First-principles data

When hexagonal Hf2 S1 (space group P6_3/mmc) (+2.25% shear deformation between [0001] and [11-20]) is calculated with BLYP (remark: doubtful), the DOS near EF (about ±0.2 eV) is 0.465 states/eV per atom.
When A15 V3Co ((110) plane strained biaxially by +2%) is calculated with DFT-PBEsol, the DOS near EF (about ±0.2 eV) is 0.806 states/eV per atom, the E_strain is 11.85 meV per atom and the average in-plane stress (σxx + σyy)/2 (tensile > 0) is 7.596 GPa.
We ran DFT (LDA) on Nb3Co2PtSi3 (space group P3m1) and found that its DOS near EF (about ±0.2 eV) is 0.746 states/eV per atom, its maximum site-projected spin moment is 0.000 Bohr magnetons and its spin polarisation near the Fermi level is 5.25 %.
When NbC (space group P-6m2) (+1.6% uniaxial strain along [0001]) is calculated with HSE12, the DOS near EF (about ±0.2 eV) is 0.535 states/eV per atom.
When V4N3 (space group R-3m) is calculated with DFT-r2SCAN, the DOS near EF (about ±0.2 eV) is 0.692 states/eV per atom.
When orthorhombic Ge4 Ni1 Ti1 (space group F222) is calculated with DFT (LDA), the DOS near EF (about ±0.2 eV) is 0.549 states/eV per atom.
We ran DFT-PBEsol on tetragonal Hf1 In1 Sc1 (space group P4/nmm) and found that its DOS near EF (about ±0.2 eV) is 0.830 states/eV per atom.
When tetragonal Cr2 Nb3 (space group P4/mmm) is calculated with DFT-r2SCAN, the DOS near EF (about ±0.2 eV) is 0.987 states/eV per atom.
We ran DFT-PBEsol on cubic Cu1 In1 Ni1 Zr1 (space group F-43m) and found that its DOS near EF (about ±0.2 eV) is 0.426 states/eV per atom and its average vF is 3.960 10⁵ m/s.
When rhombohedral Pt3 Se4 (space group R-3m) (at 1 gigapascals) is calculated with DFT-PBEsol, the DOS near EF (about ±0.2 eV) is 0.329 states/eV per atom.
When monoclinic Hf2 Se3 Te3 W1 (space group Cm) (at 4 gigapascals) is calculated with rev-vdW-DF2, the DOS near EF (about ±0.2 eV) is 0.471 states/eV per atom.
We ran TPSS on MgPdAu6 (space group I4/mmm) (-2.4% biaxial strain in the (001) plane) and found that its DOS near EF (about ±0.2 eV) is 0.290 states/eV per atom and its average in-plane stress (σxx + σyy)/2 (tensile > 0) is -3.247 GPa.
We ran optB88-vdW on orthorhombic Al1 Ba2 P2 (space group Cmc2_1) (remark: doubtful) and found that its DOS near EF (about ±0.2 eV) is 0.339 states/eV per atom.
Experimentally, unstrained Fe3 Sn1 (D0_19, P63/mmc) has an ordered moment of 2.27 μB (for Fe, 77 K). When hexagonal Fe3 Sn1 (space group P6_3/mmc) ((10-10) plane strained biaxially by +1%) is calculated with DFT (LDA), the DOS near EF (about ±0.2 eV) is 0.798 states/eV per atom, the spin polarisation near the Fermi level is -28.57 % and the maximum site-projected spin moment is 2.129 Bohr magnetons.
When SmNiSi (space group I41md) is calculated with PBEsol+SOC, the DOS near EF (about ±0.2 eV) is 3.582 states/eV per atom, the maximum site-projected spin moment is 5.271 Bohr magnetons and the largest orbital moment magnitude on any atom is 2.170 Bohr magnetons.
When Br (space group Immm) is calculated with HSE06+D3(BJ), the DOS near EF (about ±0.2 eV) is 0.351 states/eV per atom and the average vF is 13.22 10⁵ m/s.
We ran HSE12s on Pt2Al3 (space group P-3m1) and found that its DOS near EF (about ±0.2 eV) is 0.152 states/eV per atom.
When BaAuZn2Si (space group I4mm) is calculated with v2-sregTM, the DOS near EF (about ±0.2 eV) is 0.370 states/eV per atom.
We ran DFT-PBEsol on rhombohedral Cu6 Sn1 (space group R-3m) and found that its DOS near EF (about ±0.2 eV) is 0.289 states/eV per atom.
When tetragonal Mn2 V1 (space group I4/mmm) is calculated with OFR2, the DOS near EF (about ±0.2 eV) is 1.098 states/eV per atom and the average vF is 3.232 10⁵ m/s.
When rhombohedral Mn2 S1 Se2 (space group R-3m) is calculated with DFT (LDA), the DOS near EF (about ±0.2 eV) is 0.627 states/eV per atom, the spin polarisation near the Fermi level is 1.16 % and the maximum site-projected spin moment is 3.567 Bohr magnetons.
Experiment gives unstrained MnPd (CuAuI type, P4/mmm) an ordered moment of 4.4 μB (for Mn, 298 K, neutron diffraction). When B2 MnPd ((001) plane strained biaxially by -1.2%) is calculated with WC (remark: not the ground state), the DOS near EF (about ±0.2 eV) is 0.559 states/eV per atom, the average vF is 4.922 10⁵ m/s, the spin polarisation near the Fermi level is -53.63 %, the maximum site-projected spin moment is 3.788 Bohr magnetons, the magnetocrystalline anisotropy energy E_MCA (positive favors an easy axis) is -0.041 meV per atom and the magnetocrystalline anisotropy energy per unit volume (positive values favor an easy axis) is -0.445 MJ/m³.
When orthorhombic Au1 Ta2 (space group Fmmm) is calculated with DFT-PBEsol, the DOS near EF (about ±0.2 eV) is 0.631 states/eV per atom and the average vF is 5.171 10⁵ m/s.
When tetragonal Ag1 Hf1 Pd1 (space group I4mm) (+1% [110] uniaxial strain) is calculated with DFT-HSE06, the DOS near EF (about ±0.2 eV) is 0.258 states/eV per atom and the average vF is 7.294 10⁵ m/s.